HSE gives FeGa2 [Pmmm] a K0 of 74 GPa.